crystal & symmetry & case & method & remark & result \\
\hline
Ru6 Sb1 Ti5 & #71 & neutral vacancy on the Ru sublattice (VRu) (next to 6 Ru, 1 Sb and 7 Ti), 24-atom supercell & PBEsol & doubtful: the average over energy may be far from the value at the Fermi level itself, and can even change the other way & near-Fermi-level density of states (DOS, window half-width ≈ 0.4 eV) 0.305 states/eV per atom \\
Ag1 Ca1 Zn4 & #216 & Ca-site Sr (SrCa), 1 out of 4 & PET-OMat-S (machine-learned potential) & - & substitutional energy 0.34 eV \\